Computed values

Crystal, Symmetry, System, lab value, Functional, Remark, Result
Al7P5As2, R3m, "neutral vacant As site (site 1 of 2), 56-atom cell, from the pure elements", -, PBEsol, -, formation energy 3.6 eV
(0001) BeO surface, P63/m, 4.1 Å film, -, r2SCAN, -, ionization potential 7.5 eV
Pd4La2As3P, P-4m2, "neutral vacant Pd site (site 3 of 3), 40-atom cell, from the pure elements", -, HSE06, doubtful: it includes the strain energy of another functional's geometry, formation energy 2.0 eV
alpha-HgS, -, -, band gap 2.0 eV (red form), HSE06+D3(BJ), -, theoretical widest gap near the Fermi level 2.295 eV; theoretical gap between filled and empty levels 2.295 eV